DFT results

monoclinic MgSbSe2I (space group C2/m, #12) by PET-OMAD-S (machine-learned potential) (remark: without LO-TO splitting) → highest optical phonon frequency at Γ 272 1/cm